(10-10) ZrRhSn surface (P-62c), top layer Zr, then Zr and 2 Rh
functional: r²SCAN
Zr surface-atom displacement along the outward normal, referenced to the slab center: -0.32 Å

(10-10) Sc6RhTe2 surface (P-62m), top layer Sc, then Te
functional: r²SCAN
Sc surface-atom displacement along the outward normal, referenced to the slab center: -0.24 Å

(010) CaYCuS3 surface (Cmcm), top layer Ca, then 2 S
functional: r²SCAN
Ca surface-atom displacement along the outward normal, referenced to the slab center: -0.61 Å

Al4SbAs3 (P-43m), (100) surface, ending in half a plane of SbAs over 2 Al
functional: r²SCAN+rVV10
Sb surface-atom displacement along the outward normal, referenced to the slab center: 0.17 Å
As surface-atom displacement along the outward normal, referenced to the slab center: -0.04 Å

CaBiO(PO4) (P-1), (001)-oriented surface, top layer O, then Bi
functional: r²SCAN
O surface-atom displacement along the outward normal, referenced to the slab center: -0.08 Å

(20-1) Sn2Te5 surface (C2/m), top layer Te, then Te and Sn
functional: r²SCAN+rVV10
Te surface-atom displacement along the outward normal, referenced to the slab center: -0.44 Å

(10-10) TmRhSn surface (P-62m), top layer a half-occupied layer of TmRhSn, then Sn
functional: r²SCAN
Rh surface-atom displacement along the outward normal, referenced to the slab center: -0.25 Å
Sn surface-atom displacement along the outward normal, referenced to the slab center: 0.09 Å
Tm surface-atom displacement along the outward normal, referenced to the slab center: -0.40 Å

(110) GeB3 surface (Imma), top layer B, then 2 B
functional: r²SCAN
B surface-atom displacement along the outward normal, referenced to the slab center: -0.18 Å

(210) YIrSn surface (Pnma), top layer Ir, then Y
functional: r²SCAN
Ir surface-atom displacement along the outward normal, referenced to the slab center: -0.39 Å

(010) Pd5Ga3 surface (Pbam), top layer a half-occupied layer of PdGa, then Pd
functional: r²SCAN
Pd surface-atom displacement along the outward normal, referenced to the slab center: -0.32 Å
Ga surface-atom displacement along the outward normal, referenced to the slab center: -0.05 Å

(201) Ce2Pd2Cd surface (P4/mbm), top layer a half-occupied layer of Cd, then Ce
functional: r²SCAN
Cd surface-atom displacement along the outward normal, referenced to the slab center: -0.36 Å

(100) InPS4 surface (I-4), top layer S, then S and InP
functional: r²SCAN
S surface-atom displacement along the outward normal, referenced to the slab center: -0.11 Å

(010) Hf2Ga3 surface (Fdd2), top layer a half-occupied layer of Ga, then Hf
functional: r²SCAN
Ga surface-atom displacement along the outward normal, referenced to the slab center: 0.05 Å

(110) Ba3SrIr2O9 surface (C2/c), top layer a half-occupied layer of Ba2Sr2, then O
functional: r²SCAN
Ba surface-atom displacement along the outward normal, referenced to the slab center: -0.35 Å
Sr surface-atom displacement along the outward normal, referenced to the slab center: -0.13 Å

(0001) C14 SrMg2 surface (P6_3/mmc), top layer a half-occupied layer of Mg, then Sr
functional: r²SCAN
Mg surface-atom displacement along the outward normal, referenced to the slab center: -0.24 Å

BiNiO(AsO4) (P-1), (100)-oriented surface, top layer BiO, then O
functional: r²SCAN+U
Bi surface-atom displacement along the outward normal, referenced to the slab center: -0.11 Å
O surface-atom displacement along the outward normal, referenced to the slab center: 0.00 Å

(010) ScO surface (Pmmn), top layer a half-occupied layer of ScO, then O
functional: r²SCAN
O surface-atom displacement along the outward normal, referenced to the slab center: -0.05 Å
Sc surface-atom displacement along the outward normal, referenced to the slab center: -0.23 Å

(101) PtNb8S20 surface (C2/m), top layer S, then 3 S
functional: r²SCAN+rVV10
S surface-atom displacement along the outward normal, referenced to the slab center: 0.19 Å

(110) rock-salt YN surface (Fm-3m), top layer YN, then YN
functional: r²SCAN
Y surface-atom displacement along the outward normal, referenced to the slab center: -0.10 Å
N surface-atom displacement along the outward normal, referenced to the slab center: -0.18 Å

K2AlF5 (P4/mmm), (110) surface, ending in half a plane of K over F
functional: r²SCAN
K surface-atom displacement along the outward normal, referenced to the slab center: -0.18 Å

K2Mn(SO4)2·2H2O (P-1), (100) surface, ending in O over O, O and H
functional: r²SCAN+U
O surface-atom displacement along the outward normal, referenced to the slab center: -0.10 Å

(0001) Rb2ZrF6 surface (P-3m1), top layer Rb, then 3 F
functional: r²SCAN
Rb surface-atom displacement along the outward normal, referenced to the slab center: -0.19 Å

(1-11) C16H12NiO12 surface (P-1), top layer H2O (out of H2O2), then a half-occupied layer of H, O (out of H2O2) and H2O
functional: r²SCAN+rVV10
H surface-atom displacement along the outward normal, referenced to the slab center: -0.13 Å
O surface-atom displacement along the outward normal, referenced to the slab center: -0.11 Å

(001) monoclinic AlNbO4 surface, top layer O, then AlO
functional: r²SCAN
O surface-atom displacement along the outward normal, referenced to the slab center: -0.04 Å

(102) MgCdZn2S4 surface (I-42m), top layer MgCdZn2S4, then MgCdZn2S4
functional: r²SCAN
S surface-atom displacement along the outward normal, referenced to the slab center: 0.11 Å
Mg surface-atom displacement along the outward normal, referenced to the slab center: -0.34 Å
Zn surface-atom displacement along the outward normal, referenced to the slab center: -0.47 Å
Cd surface-atom displacement along the outward normal, referenced to the slab center: -0.39 Å

(100) cubic Laves phase ScNi2 surface, top layer a half-occupied layer of Sc, then 2 Ni
functional: r²SCAN
Sc surface-atom displacement along the outward normal, referenced to the slab center: -0.17 Å

(10-11) LaMg2Al9 surface (R-3m), top layer a half-occupied layer of La, then Al
functional: r²SCAN
La surface-atom displacement along the outward normal, referenced to the slab center: -0.24 Å

Na3As (P63/mmc), (10-10) surface, ending in half a plane of Na over Na2As
functional: r²SCAN
Na surface-atom displacement along the outward normal, referenced to the slab center: -0.07 Å

(010) Cs2Zn(N3)4 surface (Pca2_1), top layer Cs (out of Cs2N2), then a half-occupied layer of N, a half-occupied layer of N, a half-occupied layer of N, CsN2 (out of Cs2N2) and N
functional: r²SCAN
Cs surface-atom displacement along the outward normal, referenced to the slab center: -0.50 Å

(001) WO3 surface (Pbcm), top layer a half-occupied layer of O, then WO2
functional: r²SCAN
O surface-atom displacement along the outward normal, referenced to the slab center: 0.17 Å

(010) Sr4AlTaO8 surface (Cmmm), top layer Sr2O2, then AlTaO4
functional: r²SCAN
Sr surface-atom displacement along the outward normal, referenced to the slab center: -0.02 Å
O surface-atom displacement along the outward normal, referenced to the slab center: -0.02 Å

(100) ScAlO3 perovskite surface (Pnma), top layer 2 O, then Sc
functional: r²SCAN
O surface-atom displacement along the outward normal, referenced to the slab center: -0.17 Å